Computed values

transition-state theory with Eckart tunneling on CCSD(T)//ωB97X-D3(BJ) gives the gas-phase conversion of Ru(OH)₂F₃ to Ru(OH)₃F₂ via protonolysis by H₂O with release of HF (remark: the same calculation in ωB97M-V missed its lab check on rates; its basis overbinds saddles with such heavy atoms, so the barrier is probably too low) a log10 of the rate constant in cm³ molecule⁻¹ s⁻¹ (100 °C, high-pressure limit) of -14.2, a log10 of the rate constant in cm³ molecule⁻¹ s⁻¹ (200 °C, high-pressure limit) of -14.1, a log10 of the rate constant in cm³ molecule⁻¹ s⁻¹ (300 °C, high-pressure limit) of -14.0 and a log10 of the rate constant in cm³ molecule⁻¹ s⁻¹ (400 °C, high-pressure limit) of -13.9.